First-principles data

- Ba3V2O7 (space group I4/mmm): r2SCAN V/N 14 A^3/atom
- Ga2V3O8 (gallium vanadium oxide) (space group R-3m, rhombohedral): HSE06 calculated min. direct gap 1.13 eV